Task: estimate the HSE06 result for HfFe2Pd9 (space group P4/mmm) (-1% biaxial strain in the (110) plane).
Answer: calculated band gap Eg 0.0 eV

Q: What does r²SCAN give for NdSH (space group P4/nmm) (remark: doubtful: the gap is so narrow that the bands may be crossed or inverted)?
A: The calculated band gap Eg is 0.1 eV.